[r2SCAN with semicore states] low-density amorphous InGaZnO4 (4.75 g/cm³), O atom (bonded to 1 In, 1 Ga and 2 Zn at 1.86 to 2.31 Å), defect-free, quenched sample 5 (remark: such values missed their lab check; a learned potential made the glass): electric quadrupole coupling constant C_Q of the O-17 nucleus = 3.44 MHz